Calculated properties

crystal & space group & system & method & remark & surface energy σ [J m-2] \\
\hline
Nb2TiN3 & P-6m2 & (11-20) surface, 8.7 Å film & DFT (PBEsol) & - & 3.03 \\
ordered Cs0.2Rb0.8F & C2/m & (010) surface, 8.0 Å film & optPBE-vdW & doubtful: it includes the strain energy of another functional's geometry & 0.43 \\
ThNa2F6 & P321 & (10-10) surface, 20.7 Å film & PET-MAD-S 1.6+D3(BJ) (machine-learned potential) & - & 0.50 \\
orthorhombic TlO4Cl & Pnma & (001) surface, 11.2 Å film & MACE-MPA-0 (machine-learned potential) & - & 0.09 \\
PtBa6S5 & C2/m & (010) surface, 13.4 Å film & DFT (PBEsol) & - & 0.71 \\
InPd7 & I4/mmm & (100) surface, 7.8 Å film & r2SCAN meta-GGA & - & 1.61 \\
BiY2Te & R-3m & (11-20) surface, 4.4 Å film & MACE-MPA-0 (machine-learned potential) & - & 0.61 \\
ZnTi5Sb2 & I4/mcm & (101) surface, 6.9 Å film & r2SCAN meta-GGA & - & 1.66 \\
SnNb4Se8 & F-43m & (001) surface, 5.3 Å film & HSE06 hybrid DFT & doubtful: it includes the strain energy of another functional's geometry & 0.26 \\
InCsBr3 & P-1 & (010) surface, 7.5 Å film & DFT-LDA & doubtful: it includes the strain energy of another functional's geometry & 0.14 \\
Al4PdY5 & P4/mmm & (110) surface, 7.5 Å film & r2SCAN meta-GGA & - & 1.24 \\
PbTe2 & Pnnm & (100) surface, 9.2 Å film & MACE-MPA-0 (machine-learned potential) & - & 0.25 \\